Calculations on AgBa2CsF2Hg2Se2Te2 (#8) with r2SCAN+rVV10 yield a ρ of 6.60 g cm⁻³, an E_compound − E_competing phases of 23 meV/atom and an atomization energy per atom of 3.57 eV atom⁻¹.
With r²SCAN, we obtain for V(O)^{0} in Ag4GaO12Ta3 (#148) (μ_O at the O-rich limit) an energy of formation of 1.13 eV.